Simulation summary

According to r2SCAN+rVV10, a (10-10) slab of Ba3O (space group P63/mcm) has a work function of 2.75 eV.
According to r2SCAN meta-GGA, Mg4Pt3H4 (space group I4/mmm) has a net magnetization of 0.00 μ_B/atom.
According to r2SCANh, BiTaO4 (space group C2/c) has an ε_s of 61.0. When BiTaO4 (phase not stated) is measured, the static permittivity is 43.5 (ceramic, microwave frequency).
According to r2SCAN meta-GGA, BaLa2ZnS5 (space group I4/mcm) has a calculated density of 4.86 g/cm3, a decomposition energy (negative if stable) of -8 meV atom⁻¹ and an E_coh of 5.07 eV/atom.
According to r2SCAN+rVV10, TiNiSb (space group P63mc) has a G of 67 GPa and a modulus of elasticity of 174 GPa.
At the r2SCAN+rVV10 level, WRe2Te4 (space group P-1) shows an average volume per atom of 25.2 Å^3/atom.
According to r2SCAN meta-GGA, lithium magnesium orthosilicate (space group I-4) has a G of 51 GPa and a modulus of elasticity of 130 GPa.
At the r2SCAN meta-GGA level, copper(II) niobate (space group I222) shows a calculated density of 5.37 g/cm3, a decomposition energy (negative if stable) of 26 meV atom⁻¹ and an E_coh of 6.15 eV/atom. In the lab, CuNb2O6 (phase not stated) shows a density of 5.6 g/cm³.